{"compound": "tetragonal Sr2AlSbO6", "space_group": "I4/mmm, #139", "method": "r²SCAN", "E_f [eV/atom]": -2.77}
{"compound": "Zr2Ir3Si", "space_group": "R-3m", "method": "r²SCAN", "E_f [eV/atom]": -0.98}
{"compound": "KSbTe2", "space_group": "I4/mcm", "method": "r2SCAN+rVV10", "E_f [eV/atom]": -0.51}
{"compound": "KCu4S3", "space_group": "P4/mmm", "system": "no spin", "method": "r²SCAN", "E_f [eV/atom]": -0.52}
{"compound": "orthorhombic Na2CrO4 (sodium chromate(VI))", "space_group": "Cmcm, #63", "method": "r²SCAN", "E_f [eV/atom]": -2.06, "experiment": "formation enthalpy = -319.8 kcal/mol (298 K)"}
{"compound": "orthorhombic RbMnZrF7", "space_group": "Cmcm, #63", "method": "r2SCAN+U", "E_f [eV/atom]": -3.59}
{"compound": "NaCaBiO3", "space_group": "P31", "method": "r2SCAN+rVV10", "E_f [eV/atom]": -2.08}
{"compound": "trigonal HfZr2Se4S2", "space_group": "P-3m1, #164", "method": "r2SCAN+rVV10", "E_f [eV/atom]": -1.64}
{"compound": "TaMoO4", "space_group": "P2/c", "method": "r2SCAN+rVV10", "E_f [eV/atom]": -2.60}
{"compound": "orthorhombic NbWNi2B2", "space_group": "Pmn2_1, #31", "method": "PBE", "E_f [eV/atom]": -0.49}
{"compound": "orthorhombic Ti4TcSi2B", "space_group": "Ima2, #46", "method": "r²SCAN", "E_f [eV/atom]": -0.82}
{"compound": "USb2", "space_group": "P4/nmm", "method": "r2SCAN+rVV10", "E_f [eV/atom]": -0.52, "experiment": "formation enthalpy = -176 kJ/mol (298 K)"}